{"compound": "Sn4Ni2La3", "space_group": "C2/m, No. 12", "method": "DFT (r2SCAN)", "permittivity at 633 nm (ε1)": 4.9, "permittivity at 633 nm (ε2)": 17}
{"compound": "Pt4CaSb2", "space_group": "P4_2/mnm, No. 136", "method": "DFT (r2SCAN)", "absorption of a small sphere in water (400 to 700 nm) [μm²/μm³]": 20, "absorption of a small sphere in water (700 to 1350 nm) [μm²/μm³]": 5.7}